Computed values

PBEsol (partly with r2SCAN force constants) + T-matrix and Boltzmann transport gives a substitutional Sc impurity at the In site in bixbyite In2O3 (1 × 10²⁰ cm⁻³ neutral defects on C2 indium sites) (remark: the same calculation in r2SCAN missed its lab check) a lattice thermal conductivity at 200 K of 21.0 W/(m K), a lattice thermal conductivity at 400 K of 9.00 W/(m K) and a lattice thermal conductivity at 600 K of 5.98 W/(m K). r2SCAN+SOC predicts that Pd5TlAs (#123) (r2SCAN lattice parameters and atomic positions) has a ballistic conductance per area (across the (001) plane) of 0.260 ×10¹⁵ S/m², a ballistic conductance per area (across the (100) plane) of 0.194 ×10¹⁵ S/m², a ballistic conductance per area (across the (110) plane) of 0.208 ×10¹⁵ S/m², a ballistic conductance per area (across the (101) plane) of 0.215 ×10¹⁵ S/m² and a ballistic conductance per area (across the (111) plane) of 0.214 ×10¹⁵ S/m². LDA predicts that rutile TiO2 with 2 La for Ti and 1 O vacancy in 8 formula units (lowest arrangement found, (001) film at +2% biaxial strain, space group P1, the ideal rutile cell's axes a ≤ b, single domain at 0 K and fixed strain) (remark: the same calculation in r2SCAN+rVV10 missed its lab check; the rutile cell is partly reconstructed; undoped rutile TiO2 comes out much too soft) has a permittivity between fields of ±1 MV/cm (normal to the film) of 30.5, a polarization induced by 1 MV/cm (normal to the film, in the stiffer sense) of 2.58 μC/cm² and an energy density stored at 1 MV/cm (normal to the film, in the stiffer sense) of 1.28 J/cm³. r2SCAN with HSE06 band edges gives a substitutional Se impurity at the O site in rutile (TiO2) (at the chemical-potential limit giving the lowest formation energy, Δμ(Se) = -0.68 eV, Δμ(O) = -3.71 eV (elemental references)) (remark: not checked against measurements) a formation energy with Fermi level at valence band top (charge +5) of -7.79 eV, a formation energy with Fermi level at valence band top (charge +4) of -6.23 eV, a formation energy with Fermi level at valence band top (charge +3) of -3.15 eV, a formation energy with Fermi level at valence band top (charge +2) of -1.21 eV, a formation energy with Fermi level at valence band top (charge +1) of 1.08 eV and a formation energy with Fermi level at valence band top (charge 0) of 2.81 eV. PBEsol gives a single Co adatom on Si(111), with one CH3 on each top Si atom (unreacted with the surface) (remark: the same calculation in r2SCAN+rVV10 missed its lab check; an atom lies within the surface) a binding energy against the free atom (positive if bound) of 4.59 eV. r2SCAN predicts that non-polar orthorhombic Hf0.5Zr0.5O2 (space group Pbcn) (+3% biaxial strain relative to the polar phase's (111) plane, lowest-energy orientation for this phase, one Hf16Zr16O64 SQS cell) (remark: not checked against measurements) has a calculated band gap of 4.91 eV. optB88-vdW//rev-vdW-DF2 predicts that *CH2CHCH → *CHCHCH + *H on the Al/Rh-terminated RhAl(110) facet (remark: not checked against measurements) has a reaction energy (each species adsorbed separately) of 0.09 eV. optB88-vdW on rev-vdW-DF2 geometries gives an ordered monolayer of the carboxylic acid C12H24O3 (R-COOH → RCOO* + ½ H2, R = 11-hydroxyundecyl) on clean Mo(110) (4.77 × 10¹⁴ molecules/cm², 1 per cell) (remark: this kind of calculation missed its lab check; such changes were mostly too negative; noisy by about 0.05 eV; a carboxylate has bent over, and binds through its carbon too) a change in work function on coating of -0.64 eV. LAK on r2SCAN geometries gives an O atom (bonded to 1 In, 1 Ga and 1 Zn; 3.57 Å from the defect) at an O vacancy holding one H (charge +1; as H on metal; the missing O was bonded to 2 In and 1 Zn; nearest metals Zn at 1.9 Å, In at 2.1 Å, In at 2.3 Å, Ga at 3.2 Å and Ga at 3.3 Å) in a-InGaZnO4 cooled at a rate of 270 × 10¹² K/s (remark: such values missed their lab check; a learned potential made the glass) a quadrupole coupling C_Q of ¹⁷O of 4.74 MHz. ωB97X-D3(BJ) gives the gas-phase silylation reaction TaBr5 + SiH2Cl2 → Ta(SiHCl2)Br4 + HBr a Ta-Br distance (reacting bond in the first reactant) of 2.46 Å, a Ta-Br Mayer bond order (reacting bond in the first reactant) of 1.15, a Hirshfeld charge on the Ta in the first reactant of 0.48 e, a H-Si distance (reacting bond in the second reactant) of 1.47 Å and a H-Si Mayer bond order (reacting bond in the second reactant) of 0.94. RPBE predicts that GaAs (F-43m) (in tension along [210], other stresses relaxed) has a true tensile stress (at 15% tensile strain) of 9.77 GPa, a true tensile stress (at 17.5% tensile strain) of 10.6 GPa, a true tensile stress (at 20% tensile strain) of 11.1 GPa, a true tensile stress (at 22.5% tensile strain) of 11.4 GPa, a true tensile stress (at 25% tensile strain) of 11.6 GPa and a true tensile stress (at 27.5% tensile strain) of 11.6 GPa. optB88-vdW//rev-vdW-DF2 predicts that Hf(NH3)Cl4* → Hf(HCl)(NH2)Cl3* on Hf/N-terminated HfN(100) (remark: the same calculation in rev-vdW-DF2 missed its lab check; the program warned about an electronic state) has an activation barrier from the adsorbed reactant of 1.64 eV. r2SCAN+rVV10//rev-vdW-DF2 predicts that RuH2(PF3)3 adsorbed on CO-precovered Ru(0001) with 5.7 CO per nm² (slab area 1.59 × 10⁻¹⁴ cm² per cell) (remark: the same calculation in rev-vdW-DF2 missed its lab check on clean surfaces) has a formation energy (against Ru(s), HF(g), PH3(g) and H2(g)) of -9.45 eV. ωB97M-V//ωB97X-D3(BJ) gives gas-phase ligand exchange between ScCl3 and BH3 to form ScHCl2 and BH2Cl (remark: not checked against measurements) a reaction enthalpy at 298 K of 115.5 kJ/mol, a Gibbs energy of reaction at 100 °C and 1 bar of 105.7 kJ/mol, a Gibbs energy of reaction at 200 °C and 1 bar of 102.7 kJ/mol, a Gibbs energy of reaction at 300 °C and 1 bar of 99.5 kJ/mol and a Gibbs energy of reaction at 400 °C and 1 bar of 96.2 kJ/mol. PBE0-D3(BJ)/SMD//B3LYP-D4 with no outer waters gives the aqueous conversion of [TaO(C6H4NO2)(OH)2(H2O)] (distorted octahedral, singlet, ligand bound by 1 carboxyl O and 1 ring N) to [Ta(C6H4NO2)(OH)4] (octahedral, singlet, ligand bound by 1 carboxyl O and 1 ring N) (balanced by liquid water; ligand, in any protonation state: picolinate) (remark: not checked against measurements) a standard Gibbs energy change at 25 °C of -8.7 kJ/mol. ωB97M-V//r2SCAN+rVV10 gives the reaction O-GaMe2* + NH3 → O-GaMe(NH2)* + CH4 (co-reactant's ligand exchange; following O-H* + GaMe3 → O-GaMe2* + CH4; the grafted Ga is bonded to one O and one OH of the surface) on α-cristobalite SiO2(101) with 4.9 single silanols per nm² (1.63 nm² cell) (remark: r2SCAN+rVV10 missed its lab check on barriers) an activation barrier (from the adsorbed state) of 1.49 eV, a transition-state energy (relative to the separated reactants) of 0.52 eV and a reverse barrier (from the adsorbed products) of 0.94 eV. PBE0-D3(BJ) on r2SCAN+rVV10 geometries predicts that the reaction Si-O + H2O → Si-OH + H-O of one molecule with one Si-O bond in amorphous SiOCN with 11 at.% H (Si40O40N18C10H14 model) (lowest-lying among such bonds considered) (remark: barely checked against measurements; the glass is a bond-switching model; probably about 0.2 eV too low, to judge by coupled cluster on molecules) has a transition-state energy (relative to the free gas and the empty glass) of 0.32 eV. r2SCAN+rVV10 gives the band of the rock of NH2 bonded to two Si (one mode per cell) at the reacting site after the step N-H* + MoF6 → N-MoF5* + HF on (0001) surface of β-Si3N4 bearing 6.0 NH2 and 6.0 NH per square nanometer (computational cell 1.5 nm² in area) (remark: such values missed their lab check in r2SCAN+rVV10; the product may have lower forms; less sure, as it couples to atoms that were held) a harmonic wavenumber of 774 cm-1. r2SCAN gives an In atom (with a share of the trapped electrons; neighbours O at 2.08, 2.23, 2.24 and 2.28 Å; nearest metal In at 2.78 Å; 2.01 Å from the defect) at an O vacancy holding one H (charge -1; as H on metal; the missing O was bonded to 3 In and 1 Zn; nearest metals In at 2.0 Å, In at 2.1 Å, Zn at 2.3 Å, In at 2.5 Å and Zn at 3.3 Å) in amorphous In-Ga-Zn oxide (In:Ga:Zn = 2:1:1) (remark: such values missed their lab check, which had only other elements; a learned potential made the glass; it may ionize in a larger cell; metals trap two of the electrons, and in HSE06 such forms are almost never as stable as charge +1; includes a lasting rearrangement of the glass) a quadrupole coupling C_Q of ¹¹⁵In of 222 MHz and a field-gradient asymmetry η of 0.70. r2SCAN predicts that ZrO2 + 12.5 at.% Yb (cation basis), orthorhombic Pbca, antipolar, with 3.12% of O sites empty to balance the dopant charge (zero pressure, one Zr28Yb4O62 SQS) (remark: not checked against measurements) has an energy relative to the polar Pca21 phase of -8.8 meV per formula unit. rev-vdW-DF2 gives solid Sn(C8H4F13S)4 (C8H4F13S has SMILES FC(F)(F)C(F)(F)C(F)(F)C(F)(F)C(F)(F)C(F)(F)CC[S-]) (molecular crystal, space group C2/c, Z = 2 in the primitive cell) a mean Sn-S bond length of 2.433 Å, a shortest intermolecular F-H contact of 2.36 Å, a shortest intermolecular S-S contact of 3.57 Å, a shortest intermolecular F-F contact of 2.71 Å and a shortest intermolecular Sn-S contact of 4.17 Å. B2GP-PLYP-D3(BJ)//ωB97X-D3(BJ) predicts that the gas-phase dissociative ionization e⁻ + SeMeBr → SeBr⁺ + CH3 + 2 e⁻ (remark: not checked against measurements) has a thermochemical threshold energy at 0 K of 11.53 eV. detailed balance with unit sticking on optB88-vdW//rev-vdW-DF2 predicts that Ti(CH3CH(CH3)O)4 adsorbed on Si-terminated C49-TiSi2(021) (axes a < c < b) (remark: the same calculation in rev-vdW-DF2 missed its lab check on binding energies) has a log10 of the desorption rate constant in s⁻¹ (200 °C) of 0.7, a log10 of the desorption rate constant in s⁻¹ (300 °C) of 4.3 and a log10 of the desorption rate constant in s⁻¹ (400 °C) of 6.7. B2GP-PLYP-D3(BJ)//ωB97X-D3(BJ) gives the gas-phase dissociative ionization e⁻ + SiPhCl2 → SiCl2⁺ + Ph + 2 e⁻ (remark: not checked against measurements) a thermochemical threshold energy at 0 K of 12.08 eV.